Computed values

wolframite-type ScTaO4, point defect Nb_Sc, 1 in 4 / GGA-PBEsol / net spin moment of the cell: 2 μB / largest spin moment on one atom: 0.843 μB
tetragonal Rb2Cu2TiS4 (#132), point defect In_Ti, 1 in 4 / r²SCAN (remark: doubtful) / net spin moment of the cell: 0.985 μB
Cd3Zn5Se4Te4 (R3m), Br substituting for Se (site 2 of 4), 25% Br / vdW-DF-cx (remark: doubtful) / net spin moment of the cell: 0.122 μB / largest spin moment on one atom: 0.060 μB
L12 Pd3Sn (Pm-3m), Re substituting for Pd, 1 in 24 / r²SCAN (remark: doubtful: the moment doesn't fit the electron count, so bands are partly filled on this k-mesh) / net spin moment of the cell: 2.64 μB / largest spin moment on one atom: 1.842 μB
layered hexagonal MgMoN2, point defect Cr_Mg, 1 in 8 / DD-r2SCANH / net spin moment of the cell: 4 μB / largest spin moment on one atom: 3.360 μB
cubic MgTl2MnF6 (#225), point defect S_F, 1 in 18 / r²SCAN (remark: doubtful: the moment doesn't fit the electron count, so bands are partly filled on this k-mesh) / net spin moment of the cell: 15 μB / largest spin moment on one atom: 4.428 μB
ilmenite-type ZnSiO3 (#148), point defect Sb_Si, 1 in 8 / r2SCAN+rVV10 / net spin moment of the cell: 1 μB / largest spin moment on one atom: 0.190 μB
trigonal ZrSn2S2Se4 (#156), point defect Bi_Sn (next to 3 S and 3 Se), 1 in 8 / r2SCAN+D3(BJ) (remark: doubtful: the moment doesn't fit the electron count, so bands are partly filled on this k-mesh) / net spin moment of the cell: 0.556 μB / largest spin moment on one atom: 0.051 μB
trigonal HfVS4 (#164), point defect Bi_Hf, 1 in 6 / HSEsol / net spin moment of the cell: 6.611 μB / largest spin moment on one atom: 1.160 μB
cubic Cs4HF3 (#221), point defect Va_H (q = 0), 32-atom cell / GGA-PBEsol / net spin moment of the cell: 1 μB / largest spin moment on one atom: 0.022 μB
beta-Si3N4, point defect Mn_Si, 1 in 18 / r2SCAN+rVV10 / net spin moment of the cell: 3 μB / largest spin moment on one atom: 2.408 μB
trigonal InAl5N6 (#156), point defect C_N (site 2 of 6), 16.7% C / WC (remark: doubtful) / net spin moment of the cell: 0.131 μB / largest spin moment on one atom: 0.084 μB
dugganite-type Pb3Mn3P2TeO14, point defect Te_Pb (q = 0), 46-atom cell / GGA-PBEsol (remark: not the ground state) / net spin moment of the cell: 30 μB / largest spin moment on one atom: 4.083 μB
γ-Mg2SiO4, point defect Pd_Si, 1 in 8 / r2SCAN+rVV10 / net spin moment of the cell: 4 μB / largest spin moment on one atom: 1.699 μB
kesterite Cu2ZnGeS4, point defect Cd_Ge, 1 in 4 / r2SCAN+D3(BJ) (remark: doubtful: the moment doesn't fit the electron count, so bands are partly filled on this k-mesh) / net spin moment of the cell: 0.592 μB / largest spin moment on one atom: 0.043 μB
WO3 (Pm-3m), Pt substituting for W, 25% Pt / r²SCAN / net spin moment of the cell: 2 μB / largest spin moment on one atom: 0.507 μB